At the one-shot HSE06 on r2SCAN+rVV10 orbitals and geometries level, a t-ZrO2 (110) slab in vacuum (P42/nmc, 6 cation layers) (indexed on a 3.6 × 3.6 × 5.2 Å cell, with 2 H2O taken up on each face per 26 Å² cell) (remark: not checked against measurements; sensitive to the arrangement of H) shows a change in ionisation energy from the bare film (from the bulk band edge, mean of both faces) of -2.01 eV.

At the r2SCAN+rVV10 level, a free-standing (110) film of 4 cation layers cut from tetragonal (P42/nmc) Hf0.5Zr0.5O2 (indexed on a 3.6 × 3.6 × 5.2 Å cell, Hf and Zr in alternate planes, with 2 H2O taken up on each face per 26 Å² cell) (remark: not checked against measurements; the bare film was held to its symmetry; sensitive to the arrangement of H) shows a change in ionisation energy from the bare film (from the bulk band edge, mean of both faces) of -2.41 eV.